We ran HSE on V_O with added S near the a-HfO2/a-SiO2 interface (within non-crystalline HfO2, 1.2 Å from interface no. 1) (remark: one site in one model) and found that its integrated spin density in charge state +2 is 0.00 μ_B, its shortest bond length of the S atom, to O, charge state +2 is 1.670 Å and its atomic charge of S in the intrinsic atomic orbital basis, charge state +2 is 0.05 e.